compound  symmetry  functional  shear modulus of elasticity [GPa]  elastic modulus (E) [GPa]
OsSeS  P2$_1$3, no. 198  r2SCAN meta-GGA  132  321